PbSi4C5 (R3m, No. 160), neutral point defect Pb_Si (site 4 of 4), 30-atom cell, from the pure elements by PBE → defect formation enthalpy ΔHf 3.8 eV
elpasolite-type Cs2AgInF6 (110) surface, 6.4 Å film by LDA → conduction band minimum below the vacuum level 4.2 eV
Si (Ia-3), (110) surface, 7.0 Å film, hydrogen-capped by WC → conduction band minimum below the vacuum level 3.6 eV
CoCuSn2 (11-20) surface (P-3m1, No. 164), 6.0 Å film by r²SCAN (remark: doubtful: it includes the strain energy of another functional's geometry) → surface formation energy 1.2 J m-2